HCl attack on a GeH₂(OH)-SeGeH₃ cluster representing GeSe with Ge–Se bond rupture in aqueous medium, associative route in 1 M pre-associated etchant with 3 extra explicit solvent waters
functional: ωB97M-V/C-PCM//B3LYP-D4
remark: this method missed its lab check; no saddle was found, so a constrained structure stands in for it
first transition-state free energy referenced to the reactants at infinite separation (germanium–chlorine bond formation, 25 °C): 41.0 kJ/mol

baddeleyite-type hafnia, complex formed by Zr on the Hf site and S on the O site (Zr_Hf–S_O), charge +1, spin 1/2, on the O site with 3 Hf at a mean 2.08 Å, about C1 symmetry, nucleus: Hf with 6 O at 2.06 to 2.18 Å and 1 S at 2.44 Å, 2.44 Å from the atom with the most spin
functional: HSE06
remark: this charge is never the stable one
Voronoi atomic spin population ρ: -0.002 electrons
spin-up minus spin-down p occupation in the atom's PAW sphere: -0.001 electrons
d-orbital spin population in the atom's PAW sphere: -0.003 electrons

zb-AlN:Sr,Ti with Sr on 4.17% and Ti on 4.17% of cation sites, cell and ions relaxed to zero stress, single Al₄₄Sr₂Ti₂N₄₈ SQS cell
functional: PBEsol
remark: not checked against measurements
relative energy (wurtzite phase = 0): 65.9 meV per formula unit

clean AlN(000-1)-2×2 with Al adatoms, reaction N2H4(g) → N2H3* + H* (dissociative adsorption; N2H3 goes to the Al adatom and H to the N rest atom) at an adatom and the nearest rest atom (bare Al and bare N), 1.00 nm² cell
functional: r2SCAN+rVV10
new N-Al bond length in the product: 1.78 angstrom
new H-N bond length in the product: 1.02 angstrom

strontium-doped P6₃mc ZnO with 1.39% substitution on the zinc sublattice (5.9×10²⁰ dopant atoms/cm³), periodic neutral impurities, r2SCAN lattice of the undoped host, spin-orbit coupling neglected
functional: LAK on r2SCAN geometries
remark: not checked against measurements
change in VBM energy due to doping, with the host atom cores as reference: 0.007 eV
VBM spectral weight: 96 %
fraction of the valence band edge state on strontium: 0.1 %
energy shift of the bottom of the conduction band on doping, with the cores of the host atoms lined up: 0.047 eV
spectral weight PKm(k) of the conduction band edge state: 97 %
percentage contribution of strontium to the conduction band minimum (CBM): 0.3 %

the reaction Rh(Me-amd)(CO)2* → Rh(CH3NC(CH3)NCH2)(CO)2* + H* on Rh(111), Me-amd: N,N'-dimethylacetamidinate
functional: harmonic transition-state theory on RPBE//rev-vdW-DF2
remark: a ligand is bound by another atom than usual
log10 of the forward rate coefficient in s⁻¹ at 200 °C: 10.9
log10 of the forward rate coefficient in s⁻¹ at 300 °C: 11.5
log10 of the forward rate coefficient in s⁻¹ at 400 °C: 11.9

amorphous In-Ga oxide (In:Ga = 1:2), Ga atom (bonded to 4 O; to 5 O without the defect; 2.92 Å from the defect) at an O vacancy (charge 0; the missing O was bonded to 3 Ga; nearest metals Ga at 1.5 Å, In at 2.2 Å, Ga at 2.8 Å, Ga at 2.9 Å and Ga at 3.4 Å)
functional: HSE06 on r2SCAN geometries
remark: such values missed their lab check; a learned potential made the glass
⁷¹Ga NMR quadrupolar coupling parameter C_Q: -27.2 MHz

reaction Pt(CH3)2(CO)2* → Pt(CH3)2(CO)* + CO* on Si-terminated PtSi(011) (axes b < a < c) precovered with 3.8 CH3 per nm², surface cell area 1.58 nm²
functional: RPBE//rev-vdW-DF2
saddle-point energy with respect to the gaseous reactant: 0.24 eV
change in transition-state energy from the clean surface, with both energies relative to the gas: -0.18 eV

gas-phase dissociative ionization e⁻ + PtCl2(cod) → PtCl2 + cod⁺ + 2 e⁻, cod: 1,5-cyclooctadiene
functional: B2GP-PLYP-D3(BJ)//ωB97X-D3(BJ)
remark: not checked against measurements
thermodynamic energy threshold E_thr at 0 K: 12.30 eV

HCHO(ads) → HCO(ads) + H(ads) on Mo(110) at an O precoverage of 10.7 nm⁻², surface cell area 1.12 nm²
functional: harmonic transition-state theory on rev-vdW-DF2
remark: this method missed its lab check on clean surfaces' barriers; the layer has a lower arrangement that the search missed; any barrier to entering the layer is left out
log10(sr) at 300 °C, with sr the reactive sticking coefficient without blocking by the layer: 0.0

single Zr adatom on a bare wurtzite ZnO (101̄0) slab
functional: HSE06//r2SCAN+rVV10
remark: the same calculation in r2SCAN+rVV10 missed its lab check on barriers; the adatom is metastable, as it's lower once it enters or rearranges the surface; it may sink or react before it hops; the program warned about an electronic state
Ed (hopping, easiest direction): 0.989 eV

earliest transition state on the aqueous hydrolysis path by water for the Si-N bond of the silicon nitride cluster SiF₃-NHSi(NH₂)₃, 3 further explicit waters, in pure water, associative path; at this point: Si-O forms
functional: ωB97M-V/SMD//B3LYP-D4
remark: the vibrations don't confirm a saddle
Wiberg bond index of the Si–N bond to the leaving group: 0.87
partial charge on the central Si from IAO population analysis: 2.07 e
intrinsic atomic orbital (IAO) charge of the departing nitrogen: -1.23 e

bilayer of GaSe-type Ga2SeTe (Te-Ga-Ga-Se from the bottom) on SnSe2 in AbC CbbC stacking, atomic planes listed from the bottom, A/B/C for anions, layers strained to share one in-plane unit cell
functional: r2SCAN+rVV10
remark: not checked against measurements; rough, as the gap is nearly or fully closed
energy relative to AbC AccA stacking: 85.01 meV per unit cell
interlayer distance between facing atomic planes: 4.067 angstrom
out-of-plane potential difference (top minus bottom, in vacuum): -128.4 mV

INT3 species formed when water, helped by H₃PO₄, cleaves the Si-N bond of the silicon nitride cluster model Si(NHSiH₃)(NH₂)₂-NH₂ in aqueous solution, 3 further explicit waters, etchant at 1 mol/L, associative path; at this point: adduct
functional: B3LYP-D4/C-PCM
Si–N distance to the leaving group: 1.960 angstrom
Si–O bond distance (new bond): 1.672 angstrom
∠(new ligand–central atom–leaving group): 92 °

SiHCl₃* → SiCl₃* + H* on Mo-precovered, Si-terminated tetragonal MoSi₂(112) (19.4 Mo/nm²), surface cell area 1.24 nm²
functional: harmonic transition-state theory on RPBE//rev-vdW-DF2
remark: an adsorbed state may be short-lived; it may split as it lands; the path may rise further; only an estimate, as no saddle converged; may be too fast, as any rise to the separated fragments isn't counted; further bonds break past the saddle
log10 of the forward rate coefficient in s⁻¹ at 200 °C: 6.7
log10 of the forward rate coefficient in s⁻¹ at 300 °C: 7.6
log10 of the forward rate coefficient in s⁻¹ at 400 °C: 8.3

the reaction chd* → cyclo[CH2CHCHCHCHCH]* + H* on Ru(0001) precovered with 1.9 chd per nm², 1.59 nm² cell, chd: 1,3-cyclohexadiene
functional: optB88-vdW//rev-vdW-DF2
remark: the same calculation in rev-vdW-DF2 missed its lab check on clean surfaces' barriers
activation energy from the adsorbed reactant: 0.14 eV